First-principles data

Within r²SCAN, CuPd₂F₆ (#12) is found to have a V/N of 12.9 A^3/atom.
Within G0W0@HSE06 with spin-orbit coupling, C11b tungsten disilicide (start: HSE06) is found to have an energy margin of the class assignment at the G0W0 level of 0.26 eV.
Within HSE, Sr₂Hf₇O₁₆ (#148) is found to have a V/N of 12.5 A^3/atom.
Within r²SCAN, CaNiAu₅As₃ (#31) is found to have a V/N of 19.1 A^3/atom.